formula, system, theory, remark, result
amorphous In-Ga-Zn oxide (In:Ga:Zn = 1:1:2), "In atom (bonded to 5 O at 2.08 to 2.21 Å), defect-free, quenched sample 2", LAK on r2SCAN geometries, "such values missed their lab check, which had only other elements; a learned potential made the glass", ¹¹⁵In NQCC (C_Q) -106 MHz
gas-phase reaction TiI(NMe2)3 → Ti(NMe2)3 + I, -, PBE0-D3(BJ), -, "bond dissociation enthalpy, ΔH_298 335.1 kJ/mol; reaction entropy at 298 K and 1 bar 143 J/(mol K)"